Crystal & System & Method & Remark & Lowest segregation energy, referenced to a substitutional site in bulk Mo (negative values favour segregation) [eV] \\
\hline
Ir at the Σ13 (510)[001] symmetric tilt grain boundary in bcc Mo & one solute atom per 0.76 nm² & RPBE & the same calculation in r2SCAN missed its lab check & -0.94 \\